First-principles data

Task: estimate the SevenNet-0 (machine-learned potential) result for As1 In1 Se1 Zn1 (R3m).
Answer: mean atomic volume 27 Å³/atom

Task: estimate the MACE-MPA-0 (machine-learned potential) result for Co4 Cu1 Nb1 (F-43m).
Answer: shear modulus (VRH average) 82.08 GPa, Young's modulus (Voigt–Reuss–Hill average) 217.5 GPa, elastic stiffness constant C11 299.4 GPa, elastic stiffness constant C12 161.1 GPa, elastic stiffness constant C44 92.05 GPa and Hill-averaged Poisson ratio 0.325